{"formula": "TaN", "sg": "No. 225", "case": "unsupported (111) film with a thickness of 1.14 nm, made, atomic layers: 9, termination: Ta on both faces", "xc": "PBEsol on rescaled r2SCAN geometries", "remark": "not checked against measurements", "per-atom excess energy E_exc vs. bulk (0 K, extra atoms vs. Ta metal) [eV/atom]": 0.302, "surface energy per nominal area at 0 K (excess atoms referenced to Ta metal) [J/m2]": 2.62}
{"formula": "hydroxylated α-Al2O3(0001) (15.3 bridging OH/nm²)", "case": "band of the O-H stretch of weakly hydrogen-bonded OH bonded to two Al (the lower in wavenumber of 2 such; one mode per cell) at the reacting site before the step O-SiMe3* + AlMe3 → O-AlMe2* + SiMe4 (earlier: SiMe3(NMe2) binds at O-H and loses NMe2 as HNMe2), 1.4 nm² supercell", "xc": "r2SCAN+rVV10", "remark": "such values missed their lab check in r2SCAN+rVV10; rough for a hydrogen-bonded group", "anharmonic frequency (Morse estimate) [cm⁻¹]": 3662}
{"formula": "hexagonal La2O3(0001) with no adsorbed species", "case": "reaction LaCl3(py)2* + 3 H* (on O) → La vacancy holding 3 H + LaCl3(py)2(g) (py = pyridine) at a top La atom (originally bonded to 6 O), surface unit cell of 1.20 nm²", "xc": "ωB97M-V//r2SCAN+rVV10", "remark": "not checked against measurements; a state may be metastable", "energy cost of releasing the etch product from the surface into the gas phase [eV]": 3.72}
{"formula": "gaseous RuFCl3", "case": "name: trichlorofluororuthenium", "xc": "G0W0@ωB97X-D3(BJ)//ωB97X-D3(BJ)", "remark": "not checked against measurements; a ground state's spin is unsure", "negative of the energy of occupied level 1 relative to vacuum, counted from the highest, degenerate levels grouped [eV]": 10.2, "negative of the energy of occupied level 2 relative to vacuum, counted from the highest, degenerate levels grouped [eV]": 12.0, "negative of the energy of occupied level 3 relative to vacuum, counted from the highest, degenerate levels grouped [eV]": 12.4, "negative of the energy of occupied level 4 relative to vacuum, counted from the highest, degenerate levels grouped [eV]": 13.3, "negative of the energy of occupied level 5 relative to vacuum, counted from the highest, degenerate levels grouped [eV]": 13.9, "negative of the energy of occupied level 6 relative to vacuum, counted from the highest, degenerate levels grouped [eV]": 14.0}
{"formula": "interstitial oxygen near the interface between amorphous Al2O3 and bixbyite In2O3(001)", "case": "5.0 Å into the amorphous Al2O3 from interface 1, bonded to 2 Al + 1 O at charge 0, bonded to 3 Al at charge -2, Fermi level at the VBM of bixbyite In2O3, against O2 molecules", "xc": "HSE06 hybrid DFT", "remark": "one site in one model; its depth differs with its charge; not checked against measurements", "formation energy for a defect charge of -1 [eV]": 3.63, "formation energy for a defect charge of -2 [eV]": 5.29}
{"formula": "amorphous In-Zn oxide (In:Zn = 1:5)", "case": "Zn atom (bonded to 4 O; 2.18 Å from the defect) at an O vacancy (charge 0; the missing O was bonded to 4 Zn; nearest metals Zn at 1.6 Å, Zn at 1.8 Å, Zn at 1.8 Å, Zn at 2.2 Å and Zn at 2.7 Å)", "xc": "LAK on r2SCAN geometries", "remark": "such values missed their lab check; a learned potential made the glass; it may ionize in a larger cell", "⁶⁷Zn NMR quadrupolar coupling parameter C_Q [MHz]": 18.6}
{"formula": "an extra Au atom in amorphous Si3N4", "case": "charge +1, mean over cells", "xc": "HSE06 on r2SCAN geometries", "remark": "not checked against measurements; a learned potential made the glass; the guest binds to a flaw of the glass in some cells; a lower path may be missing", "barrier for 10 Å migration out of its deepest site [eV]": 3.81}
{"formula": "gaseous TiH3", "case": "name: titanium trihydride", "xc": "B2GP-PLYP-D3(BJ)//ωB97X-D3(BJ)", "remark": "this method's mean absolute error is over its lab check's limit", "EA (adiabatic) [eV]": 1.09}
{"formula": "amorphous InGaZnO_x (In/Ga/Zn molar ratio 1/3/6)", "case": "Zn atom (bonded to 4 O; 3.46 Å from the defect) at an O vacancy with one H 3.6 Å away (charge -1; as H on metal; the missing O was bonded to 4 Zn; the metals nearest to the vacant site are Zn at 1.6 Å, In at 1.6 Å, Zn at 1.9 Å, Zn at 3.3 Å and Zn at 3.5 Å)", "xc": "r2SCAN meta-GGA", "remark": "not checked against measurements; a learned potential made the glass; metals trap two of the electrons, and in HSE06 such forms are almost never as stable as charge +1; without the cell's charged background, about 0.2 eV higher per unit of positive charge; with the core hole its sign may differ", "initial-state Zn 1s core-level binding energy shift relative to the Zn average in the defect-free film [eV]": 0.21, "Zn 1s binding energy shift without final-state effects, relative to the same atom in the absence of the defect [eV]": 0.18}
{"formula": "MgZnSe2", "sg": "P-4m2", "case": "interstitial Fe, an ordered alloy", "xc": "HSE06 hybrid DFT", "remark": "a lower state may be missing; this method missed its lab check on levels", "zero-phonon energy for electron capture at a centre of charge +2 [eV]": 1.55, "Franck–Condon relaxation energy on electron trapping by the +2 charge state [eV]": 0.37, "free-to-bound emission peak (radiative electron capture, initial q = +2) [eV]": 1.19, "FWHM at room temperature of the luminescence from electron capture by a centre of charge +2 [eV]": 0.34}
{"formula": "amorphous InGaZnO_x (In/Ga/Zn molar ratio 4/1/1)", "case": "O atom (neighbours Zn at 2.05 Å (which has 4 O), In at 2.15 Å (5 O), In at 2.16 Å (6 O), In at 2.41 Å (6 O); 2.56 Å from the defect) at an O vacancy (charge +2; the missing O was bonded to 3 In and 2 Zn; nearest metals In at 2.3 Å, Zn at 2.5 Å, In at 2.5 Å, Zn at 2.5 Å and In at 2.6 Å)", "xc": "r2SCAN ΔSCF", "remark": "not checked against measurements; a learned potential made the glass; includes a lasting rearrangement of the glass; without the cell's charged background, about 0.2 eV higher per unit of positive charge", "O 1s core-level shift (CLS) from the mean O binding energy in the pristine film [eV]": 0.07}
{"formula": "ordered AlSb0.5As0.5", "sg": "No. 115", "case": "Mo_Al center, ordered alloy", "xc": "HSE06 hybrid DFT", "remark": "spin-orbit coupling matters here, and is left out; less sure for a partly filled d or f shell", "(+1/0) CTL above the VBM [eV]": 0.51, "(+1/0) CTL below the CBM [eV]": 0.83}